Computed values

Q: What does HSE06 give for an Ag<sub>2</sub>Ca<sub>3</sub>(1 0 1) slab [P4/mbm] (11.4 Å thick film)?
A: The theoretical band gap E<sub>g</sub> is 0.00 eV.

Q: What does HSE06 give for RbGeFBr2 [P21/m]?
A: The theoretical maximum gap around the Fermi energy is 4.448 eV and the theoretical E<sub>LUMO</sub> − E<sub>HOMO</sub> is 4.448 eV.

Task: estimate the PET-OMat-S (machine-learned potential) result for Ta7Mo [R-3m].
Answer: cell volume per atom 17.9 Å³ per atom

Q: What does HSE06 give for a Zr<sub>2</sub>Sr<sub>2</sub>Sb<sub>2</sub>OF<sub>2</sub>(1 0 0) slab [I4/mmm] (4.3 Å thick film)?
A: The theoretical band gap E<sub>g</sub> is 0.35 eV.

Task: estimate the r2SCAN-L result for CaSrBa<sub>2</sub>Se<sub>4</sub> [P2/m] (remark: doubtful: it includes the strain energy of another functional's geometry).
Answer: E<sub>form</sub> -2.24 eV atom⁻¹

Task: estimate the r2SCAN+rVV10 result for Ti<sub>2</sub>Al<sub>4</sub>Mg<sub>2</sub>SO<sub>11</sub> [P1] (closely spaced dopants) (remark: doubtful: the reference from which the result counts may be unsound).
Answer: binding energy E<sub>b</sub> of the defect pair (negative for attraction) -0.816 eV

Task: estimate the r2SCAN+D3(BJ) result for ordered Si<sub>0.5</sub>Ge<sub>0.5</sub>S<sub>2</sub> [I4<sub>1</sub>/a].
Answer: bulk modulus B<sub>0</sub> 35 GPa

Task: estimate the PBEsol+SOC result for the (100) surface of FePd2Ni5 [I4/mmm] (3.6 Å film).
Answer: density of states within about 0.2 eV of the Fermi energy 1.462 states/eV per atom, largest atomic spin magnetic moment 2.981 Bohr magnetons and maximum absolute local orbital moment 0.059 Bohr magnetons

Q: What does WC give for an As<sub>P</sub> center (site 3 of 7) in AlGa<sub>6</sub>P<sub>7</sub> [R3m] (1 in every 21 substituted)?
A: The theoretical maximum gap around the Fermi energy is 1.425 eV and the theoretical E<sub>LUMO</sub> − E<sub>HOMO</sub> is 1.425 eV.

Task: estimate the HSE12 result for a Mn<sub>Mg</sub> center (next to 10 Al and 2 Mg) in Al<sub>13</sub>Mg<sub>3</sub> [Amm2] (1 in every 6 substituted).
Answer: density of states within about 0.4 eV of the Fermi energy 0.299 states/eV per atom, spin polarization P close to the Fermi level 2.21 %, net spin magnetisation per cell 3.867 Bohr magnetons and largest atomic spin magnetic moment 4.290 Bohr magnetons

Q: What does r2SCAN+D4 give for a v<sub>Zn</sub><sup>0</sup> center (site 2 of 6) in Zn<sub>6</sub>MgSe<sub>5</sub>Te<sub>2</sub> [R3m] (42-site supercell) (remark: doubtful)?
A: The net spin magnetisation per cell is 0.222 Bohr magnetons and the largest atomic spin magnetic moment is 0.042 Bohr magnetons.

Q: What does HSE06 give for a neutral He interstitial in LaAgOSe [P4/nmm] (32-atom cell)?
A: The theoretical maximum gap around the Fermi energy is 2.300 eV and the theoretical E<sub>LUMO</sub> − E<sub>HOMO</sub> is 2.300 eV.

Q: What does PBEsol give for a Si(0 0 1) slab [C2/m] (12.5 Å thick hydrogen-passivated film)?
A: The surface formation energy with respect to the bulk and H<sub>2</sub> molecules is 0.121 J/m².

Task: estimate the HSE06 result for a Cl<sub>S</sub> center (site 2 of 6) in a sheet of MoW<sub>4</sub>S<sub>6</sub>Te<sub>4</sub> (1 in every 18 substituted) (remark: doubtful).
Answer: electron affinity (EA) 3.53 eV

Q: What does MACE-MPA-0 (machine-learned potential) give for a v<sub>Bi</sub><sup>0</sup> center (4-fold site) in Bi<sub>2</sub>OS<sub>2</sub> [Cmc2<sub>1</sub>] (30-atom supercell, referenced to the pure elements) (remark: doubtful: it relaxed to a cell whose proportions differ from the given one's by over 8%)?
A: The E<sub>form</sub> is 2.37 eV.

Task: estimate the r²SCAN result for a v<sub>Zn</sub><sup>0</sup> center (site 2 of 4) in ZnCdSeTe [P1] (32-site supercell).
Answer: theoretical maximum gap around the Fermi energy 1.279 eV and theoretical E<sub>LUMO</sub> − E<sub>HOMO</sub> 0.000 eV

Task: estimate the HSEsol result for a Si<sub>Ni</sub><sup>0</sup> center (next to 12 Ni, 1 Si and 1 Y) in Ni<sub>11</sub>YSi [C2/m] (26-site supercell).
Answer: density of states within about 0.4 eV of the Fermi energy 0.296 states/eV per atom, spin polarization P close to the Fermi level -7.52 %, net spin magnetisation per cell 13.06 Bohr magnetons and largest atomic spin magnetic moment 0.972 Bohr magnetons

Q: What does vdW-DF2 give for Al<sub>3</sub>Ga<sub>2</sub>InSb<sub>4</sub>P<sub>2</sub> [P1] (remark: doubtful: it includes the strain energy of another functional's geometry)?
A: The alloy formation enthalpy from the R3 parent compounds InGa<sub>2</sub>Al<sub>3</sub>Sb<sub>6</sub> and InGa<sub>2</sub>Al<sub>3</sub>P<sub>6</sub> is 50.29 meV per atom.

Q: What does r²SCAN give for a Ga<sub>Sn</sub> center (6-fold site) in Sn<sub>6</sub>V<sub>6</sub>Y [P6/mmm] (1 in every 18 substituted)?
A: The density of states within about 0.4 eV of the Fermi energy is 0.583 states/eV per atom.

Task: estimate the MS1 result for a GaPtCoMn(1 1 0) slab [F-43m] (8.4 Å thick film).
Answer: net spin moment 1.34 μB/atom

Task: estimate the SCAN+rVV10 result for a Sb<sub>Sn</sub> center in Sn<sub>2</sub>Pb<sub>5</sub>Se<sub>7</sub> [P-1] (1 in every 4 substituted) (remark: doubtful: it includes the strain energy of another functional's geometry).
Answer: substitution energy 0.91 eV

Task: estimate the optB88-vdW result for a Cu<sub>4</sub>NiPtCo<sub>2</sub>(11-20) slab [P3m1] (5.1 Å thick film) (remark: doubtful: it includes the strain energy of another functional's geometry).
Answer: γ<sub>surf</sub> 2.24 J/m²

Q: What does TPSS give for a neutral Pt-on-Sn antisite in ScRuPtSn [I-4m2] (32-atom cell, from the pure elements) (remark: doubtful: it includes the strain energy of another functional's geometry)?
A: The E<sub>form</sub> is 0.91 eV.

Task: estimate the PBEsol result for Ni3Fe2Pt [P1].
Answer: theoretical band gap E<sub>g</sub> 0.00 eV